Simulation summary

At the DD-PBE0 on HSE06 geometries level, C on Si's site next to Ge on Si's site in α-quartz SiO2 [P3221] (charge +1, spin 1/2, about C1 symmetry, nucleus: Si with 4 O at 1.61 Å, 4.12 Å from the atom with the most spin) (remark: the isotropic part lacks core polarization) shows a ²⁹Si a_iso of -0.61 MHz and a ²⁹Si anisotropic HFCC A_aniso (A∥ = A_iso + 2A_aniso) of -0.31 MHz.

According to HSE06-D3(BJ)//r2SCAN+rVV10, the etch step (*Si)GeHF2 → *SiF + GeHF(g) (GeHF leaving) on H-terminated Si(111) with one H per top-layer Si atom (periodic surface cell, 1.15 nm² in area) (remark: r2SCAN+rVV10 missed its lab check on barriers) has an activation energy E_a of 1.40 eV.